Simulation summary

[PBEsol] Ca2MgO3 (11-20) (space group P-3m1, No. 164), 6.5 Å film: CBM depth below vacuum = 1.5 eV
[PBEsol+D3(BJ)] HBiSe2O6 (space group Cmc21, No. 36), two-dimensional structure, 1 layer (remark: doubtful): CBM depth below vacuum = 2.9 eV
[HSE06] CdZn2Se3 (010) (space group Cc, No. 9), 18.4 Å film: CBM depth below vacuum = 4.0 eV
[HSE06] Na2AgAuTe2 (11-20) (space group P-6m2, No. 187), 4.7 Å film: CBM depth below vacuum = 2.8 eV
[HSE06+D3] PdSe6I2 (space group P-1, No. 2), two-dimensional structure, 2 layers: CBM depth below vacuum = 4.3 eV
[LDA] KAuTe2 (space group P4/mbm), (100) surface, 12.1 Å film: CBM depth below vacuum = 4.5 eV
[HLE17] Si2GeSn (space group Ama2), (100) surface, 8.0 Å film, hydrogen-capped: CBM depth below vacuum = 4.5 eV
[HISS] ZnSe (space group R3m), (11-20) surface, 10.0 Å film: CBM depth below vacuum = 3.4 eV [lab value: ZnSe (F-43m): electron affinity = 4.09 eV (300 K)]
[PBEsol+D3] CaMg2S3 (space group P-3m1), (10-10) surface, 9.8 Å film: CBM depth below vacuum = 3.0 eV
[WC] ScZrTaO6 (space group P42nm), (100) surface, 7.2 Å film: CBM depth below vacuum = 4.1 eV
[PBEsol] AgHg2AlSe4 (100) (space group I-42m, No. 121), 15.0 Å film: CBM depth below vacuum = 5.1 eV
[r2SCAN+D3(BJ)] SrCa4S5 (space group C2/m), (110) surface, 11.4 Å film: CBM depth below vacuum = 2.3 eV
[MVS] Sn2Ge2S3Se5 (space group Pm, No. 6), two-dimensional structure, 3 layers (remark: doubtful): CBM depth below vacuum = 5.7 eV
[PBEsol+D3] BaHOBr (space group Pnma), (010) surface, 10.8 Å film: CBM depth below vacuum = 1.5 eV
[r2SCAN] Ca2AlTaO6 (space group P21/c), (010) surface, 5.4 Å film: CBM depth below vacuum = 1.4 eV
[LDA] ZrSnS4, neutral Sn-on-Zr antisite in a sheet, 36-atom cell: CBM depth below vacuum = 5.9 eV
[r2SCAN] Ba2AlSiP (space group P21/m), (010) surface, 17.3 Å film: CBM depth below vacuum = 2.6 eV
[HISS+SOC] Pb2SnSeTe2 (11-20) (space group P3m1, No. 156), 8.9 Å film: CBM depth below vacuum = 3.9 eV
[r2SCAN] Pb5STe4 (010) (space group C2/m, No. 12), 6.7 Å film: CBM depth below vacuum = 4.3 eV
[HISS] Pb4CdS5 (110) (space group I4, No. 79), 19.4 Å film: CBM depth below vacuum = 3.1 eV
[HSE06] In2Al3P4Sb (11-20) (space group R3m, No. 160), 4.1 Å film: CBM depth below vacuum = 3.4 eV
[r2SCAN] RbSrSb (100) (space group P4/nmm, No. 129), 5.6 Å film: CBM depth below vacuum = 1.4 eV
[PBEsol] In4P3Sb, (11-20) film, about 11 Å thick ({110} on the underlying cubic axes), with Bi for the outermost Sb: CBM depth below vacuum = 4.0 eV
[mBEEF] K2HSBr (010) (space group P21/m, No. 11), 7.2 Å film: CBM depth below vacuum = 1.6 eV
[PBEsol+D3(BJ)] Cd3Hg2SeTe4 (100) (space group Imm2, No. 44), 6.8 Å film: CBM depth below vacuum = 3.9 eV
[HISS] Tl4InI5, slab cut parallel to the (010) plane, about 10 Å thick: CBM depth below vacuum = 2.8 eV
[r2SCAN] CdHgS2 (space group R3m), (11-20) surface, 8.3 Å film: CBM depth below vacuum = 4.5 eV
[HSEsol] Fe2Nb2O7 (space group C2/m), (010) surface, 12.1 Å film (remark: doubtful: this k-mesh is coarse for a metal): CBM depth below vacuum = 3.6 eV
[HSEsol] NpCl3 (space group P63/m), (0001) surface, 6.3 Å film: CBM depth below vacuum = 2.7 eV
[optB86b-vdW] SiGe (001) (space group P4122, No. 91), 9.7 Å film, hydrogen-capped: CBM depth below vacuum = 3.8 eV
[HSE12s] KHI2 (100) (space group I4/mcm, No. 140), 11.8 Å film: CBM depth below vacuum = 1.9 eV
[HSE06+D3] Hf3ZrS8 (space group R-3m, No. 166), two-dimensional structure, 1 layer: CBM depth below vacuum = 5.0 eV